## elementary step (CH3)2NNH2* → N(CH3)2* + NH2* over Rh(111) in the presence of 3.0 preadsorbed CH2CHCH2 species per nm², 1.01 nm² cell
harmonic transition-state theory on r²SCAN+rVV10//rev-vdW-DF2 results
remark: the same calculation in rev-vdW-DF2 missed its lab check on clean surfaces' barriers; any barrier to entering the layer is left out; the slab's lower magnetic state isn't used; may be too fast, as any rise to the separated fragments isn't counted
log10 of the reactive sticking probability at 300 °C, assuming no blocking by the layer: 0.0

## surface reaction HCOOH_ads → HCOO_ads + H_ads on Ir(111) with 2.9 × 10¹⁴ cm⁻² of preadsorbed CH2CHCH2, 1.03 nm² cell
harmonic transition-state theory on optB88-vdW//rev-vdW-DF2 results
remark: the same calculation in rev-vdW-DF2 missed its lab check on clean surfaces' barriers; any barrier to entering the layer is left out
log10 of the reactive sticking probability at 300 °C, assuming no blocking by the layer: 0.0

## elementary step RuF5* → RuF4* + F* on C2H5-covered Ru(0001) with 4.9 preadsorbed C2H5 per nm², cell cross-section 1.02 nm^2
harmonic transition-state theory on optB88-vdW//rev-vdW-DF2 results
remark: the same calculation in rev-vdW-DF2 missed its lab check on clean surfaces' barriers; the layer has a lower arrangement that the search missed; the search may have missed a lower arrangement of the layer; any barrier to entering the layer is left out; may be too fast, as any rise to the separated fragments isn't counted; further bonds break past the saddle
log10 of the reactive sticking probability at 300 °C, assuming no blocking by the layer: 0.0

## reaction MoO2(acac)2* → MoO2(CH3C(O)CC(CH3)O)(acac)* + H* on Mo(110) precovered with 1.1 acac per nm², 1.75 nm² cell, acac: acetylacetonate
harmonic transition-state theory on optB88-vdW//rev-vdW-DF2 results
remark: the same calculation in rev-vdW-DF2 missed its lab check on clean surfaces' barriers; the barrier may be far too high, as the path may not begin at the reactant's lowest pose; the search may have missed a lower arrangement of the layer; may be too fast, as any rise to the separated fragments isn't counted
log10 of the reactive sticking probability at 300 °C, assuming no blocking by the layer: 0.0